First-principles data

- Mn5Au (space group P-62m): SevenNet-l3i5 (machine-learned potential) bulk modulus B 30 GPa
- ordered TiV2Mo0.5W0.5C2 (space group No. 8): HISS+SOC D(E) averaged from about 0.4 eV below to about 0.4 eV above E_F 0.231 states/eV per atom
- Sc3Ir2Hg3 (space group No. 189), cell parameters taken from Sc3Ir2Ag3: DFT-LDA D(E) averaged from about 0.2 eV below to about 0.2 eV above E_F 0.713 states/eV per atom
- Ti5Ir (space group No. 12): DFT (PBEsol) D(E) averaged from about 0.2 eV below to about 0.2 eV above E_F 1.426 states/eV per atom
- B2 rhodium aluminide (space group No. 221), (110) biaxial strain, ε = -2%: PET-MAD-S 1.6 (machine-learned potential) V/N 13 Å³/atom
- Ir4Ni (space group No. 12), 8 GPa: BEEF-vdW D(E) averaged from about 0.4 eV below to about 0.4 eV above E_F 1.112 states/eV per atom
- MgMnSn (space group No. 129), FM ordering: r2SCAN meta-GGA (remark: doubtful: it includes the strain energy of another functional's geometry) formation enthalpy -0.1 eV per atom
- M'-lutetium orthotantalate, +2% equibiaxial strain in (100), other strain components zero: DFT (PBEsol) directional harmonic mean hole mass ⟨1/m_h*⟩⁻¹ 1.366 mₑ, total energy per atom referenced to zero strain 8.041 meV/atom, mean in-plane stress σ_∥ (positive = tensile) 5.338 GPa
- Er3GaO (space group No. 221): MACE-MPA-0 (machine-learned potential) min. optical phonon freq. at Γ (imag. as negative) 89.98 1/cm
- ordered AuAl0.5In0.5S2 (space group No. 17), cell parameters taken from Au2ScInS4: HSE06 hybrid DFT calculated electronic band gap 1.5 eV
- HfZr2VTe8 (space group No. 12): rev-vdW-DF2 V/N 29 Å³/atom
- In6WO12 (space group No. 148), (11-20) biaxial strain, ε = -0.75%: r2SCAN meta-GGA calculated lowest direct bandgap 2.769 eV
- Pb3GeO5 (space group No. 215): DFT (PBEsol) formation enthalpy -1.3 eV per atom
- CuAlS2 (space group P42/m): WC (remark: doubtful: it relaxed to a cell whose proportions differ from the given one's by over 8%) Debye temperature derived from elastic moduli 200.8 K
- C14H8O2 (space group P21/c): rev-vdW-DF2 (remark: doubtful) directional harmonic mean hole mass ⟨1/m_h*⟩⁻¹ 7.637 mₑ
- LiLuPtGe (space group No. 216): DFT (PBEsol) directional harmonic mean hole mass ⟨1/m_h*⟩⁻¹ 0.223 mₑ, Voigt–Reuss–Hill shear modulus 47.87 GPa, polycrystalline Young's modulus (Hill) 126.1 GPa, second-order elastic constant C11 152.7 GPa, second-order elastic constant C12 96.38 GPa